Simulation summary

vdW-DF-C09 run on LaPtAu₂ (space group I4/mmm) finished: D(E) averaged from about 0.2 eV below to about 0.2 eV above EF = 0.413 states/eV per atom, Fermi-surface average of vF = 5.069 10⁵ m/s
DFT (r2SCAN) run on VP4 (space group C2/c) finished: D(E) averaged from about 0.2 eV below to about 0.2 eV above EF = 0.452 states/eV per atom
hybrid DFT (HSE06) run on Sc4PTe4 (space group C2/m) finished: D(E) averaged from about 0.2 eV below to about 0.2 eV above EF = 0.279 states/eV per atom
rev-vdW-DF2 run on Nb₂Cr₃Mo (space group R3̄m), (0001) in-plane biaxial strain of +1% finished: D(E) averaged from about 0.2 eV below to about 0.2 eV above EF = 1.290 states/eV per atom
DFT (LDA) run on Ti₆O (space group P3̄1m) finished: D(E) averaged from about 0.2 eV below to about 0.2 eV above EF = 0.754 states/eV per atom
DFT (PBEsol) run on NiAuSn (space group I4/mmm), +0.75% uniaxial strain along [100] finished: D(E) averaged from about 0.2 eV below to about 0.2 eV above EF = 0.664 states/eV per atom, strain energy = 0.301 meV atom⁻¹, uniaxial stress σ (positive in tension) = 0.759 GPa
optB88-vdW run on Ti₂WCu₆ (space group P6/mmm) finished: D(E) averaged from about 0.2 eV below to about 0.2 eV above EF = 0.400 states/eV per atom
DFT (LDA) run on PdAuZn (space group I4mm), +2.25% biaxial (001) strain at constant perpendicular cell length finished: D(E) averaged from about 0.2 eV below to about 0.2 eV above EF = 0.333 states/eV per atom, Fermi-surface average of vF = 8.119 10⁵ m/s, strain energy = 15.40 meV atom⁻¹, average in-plane stress (tensile positive) = 7.330 GPa
DFT (r2SCAN) run on AlB2-type tantalum diboride, (101̄0) in-plane biaxial strain of -1.2% finished: D(E) averaged from about 0.2 eV below to about 0.2 eV above EF = 0.323 states/eV per atom, Fermi-surface average of vF = 9.069 10⁵ m/s, strain energy = 5.486 meV atom⁻¹, average in-plane stress (tensile positive) = -8.333 GPa
HLE17 run on TaSi₃CGe₃ (space group Pmm2) finished: D(E) averaged from about 0.2 eV below to about 0.2 eV above EF = 0.389 states/eV per atom
DFT (r2SCAN) run on Sn2Si2CGe3 (space group Amm2), -4.5% uniaxial strain along [001], other dimensions held (remark: doubtful: the k-mesh, or the interpolation on it, may be too coarse) finished: D(E) averaged from about 0.2 eV below to about 0.2 eV above EF = 0.121 states/eV per atom
DFT (LDA) run on Mg2CuSn (space group F-43m), on the lattice of Li2CuSn (remark: doubtful) finished: D(E) averaged from about 0.2 eV below to about 0.2 eV above EF = 0.365 states/eV per atom, Fermi-surface average of vF = 9.604 10⁵ m/s
optB88-vdW run on L12 HfPt3 (space group Pm-3m) finished: D(E) averaged from about 0.2 eV below to about 0.2 eV above EF = 0.082 states/eV per atom
vdW-DF3-opt1 run on CaAu2P4 (space group I4/mmm) finished: D(E) averaged from about 0.2 eV below to about 0.2 eV above EF = 0.349 states/eV per atom
DFT (PBEsol) run on platinum monoboride (space group Pnma) finished: D(E) averaged from about 0.2 eV below to about 0.2 eV above EF = 0.181 states/eV per atom
HISS+SOC run on Ca2AuCu (space group P4/mmm) finished: D(E) averaged from about 0.2 eV below to about 0.2 eV above EF = 0.584 states/eV per atom, Fermi-surface average of vF = 5.972 10⁵ m/s
DFT (r2SCAN) run on HfZrRu2Bi2 (space group P-4m2), on the lattice of HfZrRu2Sb2 finished: D(E) averaged from about 0.2 eV below to about 0.2 eV above EF = 1.165 states/eV per atom
DFT (PBEsol) run on Zn4Si (space group Im-3m) finished: D(E) averaged from about 0.2 eV below to about 0.2 eV above EF = 0.314 states/eV per atom, Hill shear modulus = 23.45 GPa, VRH Young's modulus = 63.00 GPa, elastic stiffness coefficient c11 = 77.90 GPa, elastic stiffness coefficient c12 = 61.67 GPa, elastic stiffness coefficient c44 = 46.00 GPa
DFT (r2SCAN) run on RuIr₃ (space group I4/mmm) finished: D(E) averaged from about 0.2 eV below to about 0.2 eV above EF = 0.875 states/eV per atom, Fermi-surface average of vF = 6.618 10⁵ m/s, direction-averaged Drude plasma frequency = 10.10 eV, Drude ħω_p (ab-plane component) = 10.20 eV, c-axis unscreened plasma energy = 9.904 eV, directionally averaged resistivity–mean free path product = 4.000 10⁻¹⁶ Ω m²
hybrid DFT (HSE06) run on LaYCu2Al6 (space group Amm2), on the lattice of LaYCu2In6 finished: D(E) averaged from about 0.2 eV below to about 0.2 eV above EF = 0.215 states/eV per atom
r2SCAN+SOC run on BaZn (space group Cmcm) finished: D(E) averaged from about 0.2 eV below to about 0.2 eV above EF = 0.806 states/eV per atom, Fermi-surface average of vF = 3.250 10⁵ m/s
HSE12s run on Rh₂ZnGa (space group P4/mmm) finished: D(E) averaged from about 0.2 eV below to about 0.2 eV above EF = 0.215 states/eV per atom, Fermi-surface average of vF = 9.168 10⁵ m/s
optB86b-vdW run on Y2PdAg (space group Fm-3m) finished: D(E) averaged from about 0.2 eV below to about 0.2 eV above EF = 0.729 states/eV per atom, Fermi-surface average of vF = 5.128 10⁵ m/s
DFT (PBEsol) run on Fe2Co (space group P-3m1), +1.5% biaxial strain in the (0001) plane finished: D(E) averaged from about 0.2 eV below to about 0.2 eV above EF = 0.447 states/eV per atom, DOS spin polarization near EF = -15.15 %, highest spin moment of any atom = 2.710 μ_B, strain energy = 7.133 meV atom⁻¹, average in-plane stress (tensile positive) = 6.711 GPa
vdW-DF2 run on vanadium disilicide (space group Fddd), (100) in-plane biaxial strain of -1.5% finished: D(E) averaged from about 0.2 eV below to about 0.2 eV above EF = 0.521 states/eV per atom, strain energy = 6.725 meV atom⁻¹, average in-plane stress (tensile positive) = -5.222 GPa
HSEsol run on La₃ZnN₃ (space group P4/mmm) finished: D(E) averaged from about 0.2 eV below to about 0.2 eV above EF = 0.325 states/eV per atom
DFT (PBEsol) run on SrYO₄ (space group Cm) (remark: doubtful: a missing or small moment may come from starting with too little spin, or none) finished: D(E) averaged from about 0.2 eV below to about 0.2 eV above EF = 0.979 states/eV per atom
r2SCAN+SOC run on Cu₅In (space group C2/m), (001) in-plane biaxial strain of -1.5% finished: D(E) averaged from about 0.2 eV below to about 0.2 eV above EF = 0.296 states/eV per atom
DFT (PBEsol) run on Pb2Fe2OS2F2 (space group I4/mmm), at 4 GPa finished: D(E) averaged from about 0.2 eV below to about 0.2 eV above EF = 0.560 states/eV per atom, highest spin moment of any atom = 2.713 μ_B
DFT (PBEsol) run on LiRh2Ga (space group Fm-3m) finished: D(E) averaged from about 0.2 eV below to about 0.2 eV above EF = 0.756 states/eV per atom, Fermi-surface average of vF = 5.066 10⁵ m/s
hybrid DFT (HSE06) run on ZrNbTi₂Si₄ (space group Pm) finished: D(E) averaged from about 0.2 eV below to about 0.2 eV above EF = 0.390 states/eV per atom
DFT (PBEsol) run on B₃N₂Sb (space group P3m1) finished: D(E) averaged from about 0.2 eV below to about 0.2 eV above EF = 0.166 states/eV per atom